DFT results

formula, symmetry, system, theory, remark, result
2H-WSe2, P63/mmc, "N on Se's site next to N on Se's site, 2H polytype, at the measured lattice, charge 0, atom: W with 2 N at 2.00 Å and 4 Se at 2.56 to 2.59 Å, 2.0 Å from the defect", PBEsol ΔSCF on r2SCAN geometries, "such values missed their lab check, which had only other elements", core-level W 4f binding-energy shift (relative to the perfect crystal) 0.32 eV
polar orthorhombic (Pca21) Hf0.5Zr0.5O2 with Te on 6.25% of the cation sites, -, "stress-free, one quasi-random Hf15Zr15Te2O64 cell, uniform polarization reversal through the tetragonal structure", r2SCAN meta-GGA, the same calculation in r2SCAN+rVV10 missed its lab check; real films switch at far lower fields, intrinsic coercive field from the path's steepest slope (forward) 21.3 MV/cm; intrinsic coercive field from the path's steepest slope (backward) 16.2 MV/cm
bare W(110), -, "S atom (in CH3O2S; bonded to 2 O and C, and to W of the surface) of reacted MeSO3H (split into CH3O2S (on W) and OH (on W)), coverage 0.88 per nm²", r2SCAN on r2SCAN+rVV10 geometries, other products may be lower, "Bader charge of S (ground state) 1.66 e; Bader charge of S (with the core hole, counting its charge) 0.98 e; adsorbate's gain of Bader electrons with the core hole (which overstates the charge transfer) 0.79"
gaseous InMe2(OSiMe3), -, name: dimethyl(trimethylsiloxo)indium, binary-encounter-Bethe (BEB) theory on Hartree-Fock orbitals with an ωB97M-V threshold, not checked against measurements, total electron-impact ionization cross section at 70 eV 22.9 Å²; total electron-impact ionization cross section at 100 eV 22.5 Å²; total electron-impact ionization cross section at 200 eV 18.0 Å²; total electron-impact ionization cross section at 500 eV 10.7 Å²; total electron-impact ionization cross section at 1000 eV 6.55 Å²
"substitutional hydrogen on an oxygen site, H_O, in amorphous indium gallium zinc oxide (In:Ga:Zn = 2:1:3)", -, "q = +1, H–Zn = 1.81 Å, H–In = 1.88 Å, nearest O at 2.78 Å from H", r2SCAN meta-GGA, a learned potential made the glass; this method's wavenumbers just missed their lab check, highest harmonic wavenumber of H 1335 cm-1; Bader charge of H -0.47 e
HMe-amd adsorbed on Al/Ir-terminated IrAl(110), -, "HMe-amd: N,N'-dimethylacetamidine", r2SCAN+rVV10//rev-vdW-DF2, the same calculation in rev-vdW-DF2 missed its lab check on binding energies, harmonic free energy of adsorption at 10 Pa (200 °C) -0.23 eV; harmonic free energy of adsorption at 10 Pa (300 °C) 0.10 eV; harmonic free energy of adsorption at 10 Pa (400 °C) 0.42 eV
breaking of the In–P bond in the InP model compound In(OH)2(H2O)-PH2 by ethanoic acid under aqueous conditions, -, "3 additional explicit waters, etchant concentration 1 mol/L, via initial coordination of the entering group to the metal", ωB97M-V/C-PCM//B3LYP-D4, this method missed its lab check; includes the metal's uptake of water; the metal may hold too few waters, "Gibbs energy of the third intermediate relative to the separated reactants (with the bond whole and a new group other than water on the metal, 25 °C) -18.0 kJ/mol; Gibbs energy of the product complex relative to the separated reactants (25 °C) -13.7 kJ/mol"
gaseous PI, -, name: phosphorus monoiodide, ωB97X-D3(BJ), -, zero-point energy 0.025 eV; harmonic wavenumber 401 cm-1